DFT results

With transition-state theory on optB88-vdW//r²SCAN+rVV10 (no better than guessing on published processes), we obtain for the initial uptake of HfCl4 after the inhibitor dichlorodimethylsilane (100 Pa; a layer with a one-molecule gap in each cell wherever it stays) on bare W(110) vs. amorphous Si₃N₄ (4.3 nm⁻² NH₂, 4.3 nm⁻² NH) (partial pressure of the precursor: 10 Pa) (remark: r2SCAN+rVV10 missed its lab check on sticking probabilities; first steps on ideal surfaces, not a film's selectivity; one patch of a glass that a learned potential made; the slab has a lower form; this approach missed its lab check on selectivity; uptake on Si3N4 is rough; uptake on W(110) may be too high) a log10 of the W(110)/Si₃N₄ uptake rate ratio at 150 °C of 0.0 and a log10 of the W(110)/Si₃N₄ uptake rate ratio at 350 °C of 1.7.